crystal & symmetry & functional & result \\
\hline
Ru3Ta & Pnma, #62 & DFT (r2SCAN) & closest Ru–Ru contact distance 2.65 Å; closest Ta–Ru contact distance 2.67 Å \\
AsIrO4 & I4_1md, #109 & DFT (r2SCAN) & closest As–O contact distance 1.83 Å; closest Ir–O contact distance 1.98 Å \\
CrNb3Se6 & P6_322, #182 & DFT (r2SCAN) & closest Cr–Se contact distance 2.55 Å; closest Nb–Se contact distance 2.60 Å \\
AsCeOZn & P4/nmm, #129 & DFT (r2SCAN) & closest Ce–O contact distance 2.36 Å; closest Zn–As contact distance 2.55 Å \\
MgPt4Sc2Zn & R-3m, #166 & DFT (r2SCAN) & closest Sc–Pt contact distance 2.73 Å; closest Pt–Zn contact distance 2.75 Å; closest Mg–Pt contact distance 2.77 Å \\
Fe3Ni12Ru & P4/mmm & DFT (r2SCAN) & closest Fe–Ni contact distance 2.48 Å; closest Ni–Ni contact distance 2.48 Å; closest Ni–Ru contact distance 2.50 Å \\
AuLa2Pd3Zn4 & P-4m2, #115 & DFT (r2SCAN) & closest Pd–Zn contact distance 2.50 Å; closest Au–Zn contact distance 2.57 Å; closest La–Zn contact distance 3.31 Å \\
Ba2CrO4 & P2_1/m, #11 & r2SCAN+U & closest Cr–O contact distance 1.76 Å; closest Ba–O contact distance 2.64 Å \\
EuSrTl2 & P4/mmm, #123 & DFT (r2SCAN) & closest Eu–Tl contact distance 3.41 Å; closest Sr–Tl contact distance 3.54 Å \\
Ca2Na3Se6U & C2/m, #12 & r2SCAN+rVV10 & closest U–Se contact distance 2.76 Å; closest Ca–Se contact distance 2.93 Å; closest Na–Se contact distance 2.96 Å \\
Al3N3Ti2V4 & C2/c, #15 & DFT (r2SCAN) & closest V–N contact distance 2.01 Å; closest Ti–N contact distance 2.05 Å; closest V–Al contact distance 2.73 Å \\
NiRhVZn & P4mm, #99 & DFT (r2SCAN) & closest Ni–Zn contact distance 2.49 Å; closest V–Ni contact distance 2.53 Å; closest V–Rh contact distance 2.54 Å \\
C8H11N5 & P-1, #2 & r2SCAN+rVV10 & closest C–H contact distance 1.08 Å; closest N–N contact distance 1.18 Å; closest C–C contact distance 1.21 Å; closest C–N contact distance 1.33 Å \\
CNb3Ni3 & Fd-3m, #227 & DFT (r2SCAN) & closest Nb–C contact distance 2.16 Å; closest Ni–Ni contact distance 2.43 Å \\
PRbSn & P6_3mc, #186 & r2SCAN+rVV10 & closest Sn–P contact distance 2.64 Å; closest Rb–P contact distance 3.32 Å \\
MoO2Sc & C2/c, #15 & r2SCAN+U & closest Sc–O contact distance 2.11 Å; closest Mo–O contact distance 2.13 Å \\
NiRhSc2 & Fm-3m, #225 & DFT (r2SCAN) & closest Sc–Ni contact distance 2.76 Å; closest Sc–Rh contact distance 2.76 Å \\
potassium astatide (KAt) & Fm-3m, #225 & r2SCAN+rVV10 & closest K–At contact distance 3.59 Å \\
calcium indium sulfide (CaIn2S4) & P4_122, #91 & DFT (r2SCAN) & closest In–S contact distance 2.48 Å; closest Ca–S contact distance 2.77 Å \\
Br8CeNa2Sn & P2/m, #10 & r2SCAN+rVV10 & closest Sn–Br contact distance 2.76 Å; closest Ce–Br contact distance 2.81 Å; closest Na–Br contact distance 2.87 Å \\
SiTiZr & I4/mmm, #139 & DFT (r2SCAN) & closest Ti–Ti contact distance 2.69 Å; closest Ti–Si contact distance 2.70 Å; closest Zr–Si contact distance 2.78 Å \\
InIrNb & P-62m, #189 & DFT (r2SCAN) & closest Ir–In contact distance 2.73 Å; closest Nb–Ir contact distance 2.87 Å \\
AlC2Mo2Sc MAX phase & - & DFT (r2SCAN) & closest Mo–C contact distance 2.11 Å; closest Sc–C contact distance 2.28 Å; closest Mo–Al contact distance 2.77 Å \\
Br6Cs3Tl & P2_1/c, #14 & r2SCAN+rVV10 & closest Tl–Br contact distance 2.75 Å; closest Cs–Br contact distance 3.43 Å \\